Calculated properties

| Compound | Case | Functional | Remark | Minimum removal energy over the sites sampled, any ligands coming from the surface [eV] |
|---|---|---|---|---|
| initially bare bixbyite-type In2O3(111) after O → 2 Br exchange at 5.1 O sites per nm² | removal of one surface atom as InBr3(g), periodic surface cell, 1.78 nm² in area | RPBE//r²SCAN+rVV10 | not checked against measurements; a rebuilt layer, which a real surface needn't reach; an upper bound | -0.04 |
| O-covered Al(110) at a coverage of 8.9 O atoms/nm², starting from the clean surface | removal of one surface atom as Al(g), periodic surface cell, 0.90 nm² in area | rev-vdW-DF2//r²SCAN+rVV10 | not checked against measurements; a rebuilt layer, which a real surface needn't reach; an upper bound | 3.35 |
| HCl-dosed m-HfO2(-111), initially clean, at an uptake of 5.3 HCl nm⁻² | removal of one surface atom as HfCl4(g), periodic surface cell, 1.31 nm² in area | HSE06//r²SCAN+rVV10 | not checked against measurements; a rebuilt layer, which a real surface needn't reach; an upper bound | 4.22 |
| (2×1)-reconstructed Si(100) with one H on every dimer atom after H→F exchange of 5.1 per nm² | removal of one surface atom as SiF2(g), periodic surface cell, 1.18 nm² in area | HSE06//r²SCAN+rVV10 | not checked against measurements; an upper bound | 4.73 |
| N-adsorbed Ge(100) (θ = 9.4 N/nm², clean starting surface: p(2×2), buckled dimers) | removal of one surface atom as Ge(g), periodic surface cell, 1.28 nm² in area | rev-vdW-DF2//r²SCAN+rVV10 | not checked against measurements; a rebuilt layer, which a real surface needn't reach; an upper bound | 4.85 |
| clean TiN(100) surface after uptake of 11.2 O atoms/nm² | removal of one surface atom as NO(g), periodic surface cell, 0.71 nm² in area | RPBE//r²SCAN+rVV10 | not checked against measurements; a rebuilt layer, which a real surface needn't reach; an upper bound; the slab may be too thin | 4.72 |
| O-covered Cu(111) at a coverage of 1.5 O atoms/nm², starting from the clean surface | removal of one surface atom as Cu(g), periodic surface cell, 0.66 nm² in area | RPBE//r²SCAN+rVV10 | not checked against measurements; an upper bound | 4.08 |
| HF/AlN(10-10) (3.2 molecules nm⁻² adsorbed on the clean surface) | removal of one surface atom as NH3(g), periodic surface cell, 0.93 nm² in area | HSE06//r²SCAN+rVV10 | not checked against measurements; an upper bound | 6.05 |
| initially bare Si0.5Ge0.5(100), with buckled dimers (p(2×2)), after adsorbing 1.6 HF per nm² | removal of one surface atom as SiF(g), periodic surface cell, 1.23 nm² in area | HSE06//r²SCAN+rVV10 | not checked against measurements; an upper bound; one random arrangement of the alloy | 4.66 |
| bare Rh(111) | removal of one surface atom as Rh(g), 0.75 nm² cell | rev-vdW-DF2//r²SCAN+rVV10 | not checked against measurements; an upper bound; its electronic state is in doubt; r2SCAN+rVV10's magnetism here may be an artefact | 7.41 |
| rearranged surface-fluorinated m-ZrO2(-111) slab bearing F, with HF adsorbed at an areal density of 4.5 nm⁻² | removal of one surface atom as H2O(g), periodic surface cell, 1.33 nm² in area | rev-vdW-DF2//r²SCAN+rVV10 | not checked against measurements; a rebuilt layer, which a real surface needn't reach; an upper bound | 1.31 |
| hydroxylated wurtzite ZnO(0001) (5.6 bridging OH/nm²) following adsorption of 5.5 HCl/nm² | removal of one surface atom as ZnCl2(g), periodic surface cell, 1.08 nm² in area | HSE06//r²SCAN+rVV10 | not checked against measurements; a rebuilt layer, which a real surface needn't reach; an upper bound; the polar slab has an unscreened field | 2.83 |
| rearranged form of amorphous InGaZnO4 with OH, after replacing 3.4 OH per nm² by F | removal of one surface atom as GaF3(g), 1.16 nm² cell | RPBE//r²SCAN+rVV10 | not checked against measurements; an upper bound; one patch of a glass that a learned potential made | 4.38 |
| S-covered Ru(0001) at a coverage of 7.9 S atoms/nm², starting from the clean surface | removal of one surface atom as Ru(g), periodic surface cell, 0.76 nm² in area | RPBE//r²SCAN+rVV10 | not checked against measurements; an upper bound | 7.08 |
| a-SiO2 with free OH groups (restructured, HF uptake of 4.1 molecules nm⁻²) | removal of one surface atom as H2O(g), periodic surface cell, 1.45 nm² in area | RPBE//r²SCAN+rVV10 | not checked against measurements; a rebuilt layer, which a real surface needn't reach; an upper bound; one patch of a glass that a learned potential made | 0.45 |
| rearranged form of bare β-Si3N4(0001), after replacing 2.7 N per nm² by 3 F each | removal of one surface atom as SiF4(g), 1.50 nm² cell | RPBE//r²SCAN+rVV10 | not checked against measurements; a rebuilt layer, which a real surface needn't reach; an upper bound; this coverage is unstable against its neighbours, or a lower structure was missed | 4.11 |